Computed values

band alignment (HSE06, as a correction to r2SCAN+rVV10) run on GeSi17C18 (010) surface (space group Pm, no. 6) finished: HSE06 driving force for photocatalytic H₂ evolution at pH 7 = 0.88 eV, E(O₂/H₂O) − EV (HSE06, pH 7) = 0.99 eV, limiting overpotential available for splitting neutral water on the most stable crystal face at the HSE06 level = 0.88 eV
band alignment (HSE06, as a correction to r2SCAN+rVV10) run on (NH4)2W3(S2)6S (10-10) surface (space group P31m, no. 157), against: water finished: HSE06 driving force for photocatalytic H₂ evolution at pH 7 = 1.29 eV, E(O₂/H₂O) − EV (HSE06, pH 7) = 0.15 eV, limiting overpotential available for splitting neutral water on the most stable crystal face at the HSE06 level = 0.15 eV
band alignment (HSE06, as a correction to r2SCAN+rVV10) run on NaLiCdSnS4 (space group Pc), (010) surface, against: water finished: HSE06 driving force for photocatalytic H₂ evolution at pH 7 = 0.94 eV, E(O₂/H₂O) − EV (HSE06, pH 7) = 0.87 eV, limiting overpotential available for splitting neutral water on the most stable crystal face at the HSE06 level = 0.87 eV
band alignment (HSE06, as a correction to r2SCAN+rVV10) run on SiC (11-20) surface (space group R3m, no. 160) finished: HSE06 driving force for photocatalytic H₂ evolution at pH 7 = 0.62 eV, E(O₂/H₂O) − EV (HSE06, pH 7) = 1.02 eV, limiting overpotential available for splitting neutral water on the most stable crystal face at the HSE06 level = 0.62 eV